{"compound": "surface obtained by adding 13.5 F atoms per nm² to pristine Si(100) with tilted dimers in p(2×2) order", "system": "one impact of a neutral 25 eV Xe atom, incident along the surface normal, on a trajectory passing 0.72 Å from the F atom 1.0 Å above the top and 1.81 Å from the Si atom 0.2 Å below the top, substrate at 0 K", "method": "r2SCAN molecular dynamics", "remark": "one trajectory, not a mean", "Xe projectile depth at deepest penetration (from the topmost host atom, positive downward) [angstrom]": 1.92, "smallest projectile–F internuclear distance during the collision [angstrom]": 1.94, "smallest projectile–Si internuclear distance during the collision [angstrom]": 2.35}
{"compound": "hydroxylated w-ZnO(0001) with a bridging OH coverage of 5.6 nm⁻²", "system": "F atom (bonded to Si; one of 4 alike) of intact adsorbed SiF4, adsorbed at an areal density of 0.92/nm²", "method": "PBEsol ΔSCF on r2SCAN+rVV10 geometries", "remark": "its lab check passed, but had no case like this; the slab has an unscreened polarization field; the slab's own field lowers the top's lines by roughly 0.2 eV against the substrate's; a bond of the surface opens", "binding energy E_b of the fluorine 1s level with respect to the vacuum level of the surface without adsorbates (calibrated to one measured line) [eV]": 689.92}
{"compound": "Au at the Cu(111)/Ta2N(0001) coincidence interface (trigonal Ta2N, Ta-terminated)", "system": "solute coverage 1 atom per 0.72 nm², 13:9 coincidence cell, 13.9° rotation, Ta2N strained -1.2% and -1.2%", "method": "r2SCAN", "remark": "not checked against measurements; an idealized interface, with no sites tried inside the Ta2N; the conductor would break within itself first", "surface segregation energy E_seg^surf relative to substitution in bulk Cu, solute on the Ta2N fracture surface (negative if bound) [eV]": -0.84}
{"compound": "ZrC", "space_group": "Fm-3m", "system": "in tension along [111], other stresses relaxed", "method": "r2SCAN", "remark": "past the first instability in r2SCAN", "lowest normal-mode frequency of a small supercell at tensile strain ε = 17.5% (centre-of-mass translations omitted, negative for an unstable mode) [THz]": -1.50, "lowest normal-mode frequency of a small supercell at tensile strain ε = 20% (centre-of-mass translations omitted, negative for an unstable mode) [THz]": -2.42, "lowest normal-mode frequency of a small supercell at tensile strain ε = 30% (centre-of-mass translations omitted, negative for an unstable mode) [THz]": -4.09}